DFT results

* C10H16CuIN4Se2 (C2/c): r²SCAN+rVV10 mean Bader charge (N) -1.32 e, mean Bader charge (H) 0.09 e, mean Bader charge (Cu) 0.34 e, mean Bader charge (C) 0.45 e, mean Bader charge (Se) -0.16 e, mean Bader charge (I) -0.61 e
* SrScIn2 intermetallic (Pmma): r2SCAN mean Bader charge (Sr) 1.24 e, mean Bader charge (Sc) 1.37 e, mean Bader charge (In) -1.30 e
* C12H18Br2 (P21/c): r²SCAN+rVV10 mean Bader charge (C) -0.01 e, mean Bader charge (H) 0.02 e, mean Bader charge (Br) -0.15 e
* barium platinum germanide (BaPtGe) (Pnma): r2SCAN mean Bader charge (Ba) 1.32 e, mean Bader charge (Pt) -1.09 e, mean Bader charge (Ge) -0.23 e
* strontium tin oxide (Sr2Sn3O8) (P63mc): r2SCAN mean Bader charge (Sr) 1.64 e, mean Bader charge (Sn) 2.51 e, mean Bader charge (O) -1.35 e
* calcium copper oxide (CaCuO2) (Pnma): r²SCAN+U mean Bader charge (Ca) 1.56 e, mean Bader charge (Cu) 1.08 e, mean Bader charge (O) -1.32 e
* sodium yttrium tantalum oxide (NaY2TaO6) (R3): r2SCAN mean Bader charge (Na) 0.87 e, mean Bader charge (Y) 2.25 e, mean Bader charge (Ta) 2.97 e, mean Bader charge (O) -1.39 e
* ordered La2Ge0.5Si0.5 (C2/c): r2SCAN mean Bader charge (La) 0.90 e, mean Bader charge (Ge) -1.61 e, mean Bader charge (Si) -1.97 e
* Fe4Al13 intermetallic (C2/m): r2SCAN mean Bader charge (Fe) -3.78 e, mean Bader charge (Al) 1.16 e
* CrTmTeO6 (P-31c): r²SCAN+U mean Bader charge (Tm) 2.32 e, mean Bader charge (Cr) 1.89 e, mean Bader charge (Te) 3.44 e, mean Bader charge (O) -1.28 e
* calcium europium molybdenum oxide (CaEu2MoO6) (P21/c): r2SCAN mean Bader charge (Ca) 1.55 e, mean Bader charge (Eu) 1.78 e, mean Bader charge (Mo) 2.67 e, mean Bader charge (O) -1.30 e
* Zr2TiIn2 intermetallic (C2/m): r2SCAN mean Bader charge (Zr) 0.69 e, mean Bader charge (Ti) 0.63 e, mean Bader charge (In) -1.00 e